At the AK13 level, Cd3Zn4Se7 (space group R3m) shows a theoretical energy band gap of 2.11 eV.
At the LDA level, Ti3Ge (space group Pm-3n) shows an average DOS within approximately ±0.2 eV of the Fermi level of 1.444 states/eV per atom, a Hill shear modulus of 60.42 GPa, a Hill Young's modulus E$_H$ of 159.4 GPa, an elastic stiffness constant C$_{11}$ of 249.6 GPa, an elastic stiffness constant C$_{12}$ of 95.37 GPa and an elastic stiffness constant C$_{44}$ of 51.28 GPa.
According to HSE, ordered SrS$_{0.25}$Se$_{0.75}$ (space group R$\bar{3}$m) has a volume of 30.0 A^3/atom.
According to PET-MAD-S 1.6 (machine-learned potential), InSbV$_2$O$_8$ (space group P2) (remark: without LO-TO splitting) has a highest phonon wavenumber at q = 0 (without LO–TO splitting) of 940 cm^-1.
According to r²SCAN, CdZn$_2$In$_2$O$_6$ (space group R3m) (ε$_{biax}$ = +3% in the (11$\bar{2}$0) plane, all other strains zero) has a lowest ω$_{opt}$(Γ) (< 0 if imaginary) of 46.48 cm^-1.
At the PET-OMAD-S (machine-learned potential) level, TaMoSi$_2$As$_2$ (space group P4mm) (remark: without LO-TO splitting) shows a highest phonon wavenumber at q = 0 (without LO–TO splitting) of 431 cm^-1.
According to LDA (VWN), ordered Ba$_{0.75}$Ca$_{0.25}$Te (space group P4/mmm) has a hole effective mass (harmonic mean over directions) of 0.372 m_e.
According to LAK, Sn2Si3Ge3 (space group Pm) has a hole effective mass (harmonic mean over directions) of 0.147 m_e.
According to r²SCAN+SOC, CaVPt$_2$Sn (space group I$\bar{4}$m2) has an E$_f$ of -0.59 eV/atom.
According to PET-OMat-S (machine-learned potential), Pt$_2$RhAl (space group P4/mmm) (remark: without LO-TO splitting) has a highest phonon wavenumber at q = 0 (without LO–TO splitting) of 234 cm^-1.
According to r²SCAN+SOC, KSrBiI$_6$ (space group P312) has an E$_f$ of -1.37 eV/atom.
According to HSE, Ga$_3$VO$_7$ (space group R3m) ((11$\bar{2}$0)-plane biaxial strain: -1%) has a theoretical E$_g$ (direct) of 5.009 eV.
At the AM05 level, MgY$_3$C (space group Pm$\bar{3}$m) (under uniaxial strain of +1% in the [110] direction) shows an average DOS within approximately ±0.2 eV of the Fermi level of 1.382 states/eV per atom, a strain energy of 0.590 meV per atom and a uniaxial stress σ (positive in tension) of 0.895 GPa.
At the r²SCAN level, ZrAgPdAu (space group Pmmm) shows an E$_f$ of -0.30 eV/atom.
At the HSE level, Sc$_2$InYN$_4$ (space group R$\bar{3}$m) shows a theoretical E$_g$ (direct) of 2.683 eV.
According to HSE, ordered Cd$_{0.75}$Zn$_{0.25}$S$_{0.75}$Te$_{0.25}$ (space group P3m1) (ε$_{biax}$ = +3% in the (0001) plane, all other strains zero) has a theoretical E$_g$ (direct) of 0.678 eV.
At the HSE level, Li$_2$HgSiSe$_2$Te$_2$ (space group Fmm2) (+1.2% [010]/[100] shear strain) shows a lowest ω$_{opt}$(Γ) (< 0 if imaginary) of 25.69 cm^-1.
According to SCAN+rVV10, In2Ga2Se3Te (space group Cm) has a theoretical energy band gap of 0.72 eV.
At the GGA-PBEsol level, Hf$_2$GaAs$_3$ (space group P$\bar{4}$m2) shows a resistivity–mean free path product in the basal plane of 14.39 10⁻¹⁶ Ω m², a ν (Hill average) of 0.254, an aggregate compressional wave velocity V$_P$ of 4.672 km/s, a shear sound speed (polycrystalline) of 2.682 km/s and a Debye temperature from elastic constants of 338.2 K.
At the PET-OMat-S (machine-learned potential) level, HfMoSi2C4 (space group P3m1) (remark: without LO-TO splitting) shows a highest phonon wavenumber at q = 0 (without LO–TO splitting) of 754 cm^-1.
According to MACE-MPA-0 (machine-learned potential), AuGeAs$_2$ (space group C2/m) has a compression modulus of 56 GPa.
At the CHGNet 0.3.0 (machine-learned potential) level, WGe2 (space group P6222) (on the lattice of CrGe2) shows a lowest ω$_{opt}$(Γ) (< 0 if imaginary) of 36.96 cm^-1.
According to GGA-PBEsol, ordered Mn$_2$Ga$_{0.5}$Al$_{0.5}$ (space group Cmmm) (ε$_{biax}$ = -3.6% in the (001) plane, all other strains zero) has a lowest ω$_{opt}$(Γ) (< 0 if imaginary) of 219.0 cm^-1.
According to r²SCAN, SrBi$_2$O$_6$ (space group P$\bar{3}$1m) has a lowest ω$_{opt}$(Γ) (< 0 if imaginary) of 83.91 cm^-1, an orientation-averaged phonon thermal conductivity at 300 K of 5.896 W/m-K, a phonon thermal conductivity κ$_{ph}$ in the plane normal to c at 300 K of 7.058 W/m-K, a lattice thermal conductivity in the c direction at 300 K of 3.570 W/m-K and an isotopically pure lattice thermal conductivity κ$_{pure}$ at 300 K, averaged over x, y and z of 5.904 W/m-K.
At the HSE level, NaGaGeSe$_3$S (space group P1) shows a volume of 27.4 A^3/atom.
According to LDA, PbSi$_5$ (space group C2/m) ((001)-plane biaxial strain: +2.4%) has a volume of 23.4 A^3/atom.
According to GGA-PBEsol, Sb$_4$GaNAs$_4$ (space group I$\bar{4}$) has a volume of 23.4 A^3/atom.
At the r²SCAN level, Mg$_2$ZrSO$_3$ (space group Cm) shows a mean high-frequency relative permittivity of 3.992 and a directionally averaged long-wavelength refractive index of 1.998.
At the HSE level, ordered CuIn$_{0.5}$Ga$_{0.5}$Te$_2$ (space group I$\bar{4}$) shows a volume of 29.1 A^3/atom.
According to PET-MAD-S 1.6 (machine-learned potential), La$_2$Ti$_4$Pd$_3$Rh (space group Amm2) (remark: doubtful: it relaxed to a cell whose proportions differ from the given one's by over 8%) has a volume of 20.7 A^3/atom.
At the HSE level, Mg$_2$Ga$_3$ (space group R$\bar{3}$m) shows an E$_f$ of -0.07 eV/atom.
According to r²SCAN, SrLi$_2$Al$_3$ (space group P6/mmm) has a density ρ of 2.466 g/cm3, a mean NN distance of 2.857 Å, a unit-cell edge length a of 5.594 Å, a c-axis length of 4.532 Å and a mean bond length between the Li site and its 6 nearest neighbours of 2.783 Å.